Computed values

Within r²SCAN, Mn2AsPSe8 in P-1 (remark: doubtful: it includes the strain energy of another functional's geometry) is found to have a MnAsSe4–MnPSe4 mixing energy (C2/m endmembers as reference) of 1.321 meV per atom.